At the HSE06-D3(BJ)//r2SCAN+rVV10 level, the reaction O-H* + Si2Cl6 → O-Si(SiCl3)Cl2* + HCl (first ligand exchange; SiCl3 = trichlorosilyl) on α-cristobalite SiO2(101) with 4.9 Q3 silanols (single Si-OH) per nm² (1.63 nm² simulation cell) (remark: r2SCAN+rVV10 missed its lab check on barriers) shows an E_a from the adsorbed state of 0.72 eV, an energy of the transition state above the separated reactants of 0.04 eV, a reverse barrier from the adsorbed products of 0.90 eV and an effective energy barrier including the desorption step (largest climb from any state to any later state) of 0.72 eV. According to r2SCAN+rVV10, the reaction Si-H* + HfCp(NMe2)3 → Si-Hf(C5H5)(NMe2)2* + HNMe2 (HfCp(NMe2)3 = (cyclopentadienyl)tris(dimethylamido)hafnium) on 2×1-reconstructed Si(100) with both atoms of each dimer terminated by one H apiece (1.18 nm² periodic slab model) (remark: this method missed its lab check on barriers) has an activation barrier relative to the adsorbed state of 0.57 eV and a saddle-point energy relative to the isolated reactants of -0.09 eV.